Simulation summary

ordered GaAl0.5In0.5O3 (R3, no. 146) by GGA-PBE → ΔE_mix vs. R-3 GaAlO3 and R-3 GaInO3 28.96 meV per atom
Ga4Al3InO12 (R3) by GGA-PBEsol (remark: doubtful: it includes the strain energy of another functional's geometry) → ΔE_mix vs. R-3 GaAlO3 and R-3 GaInO3 31.27 meV per atom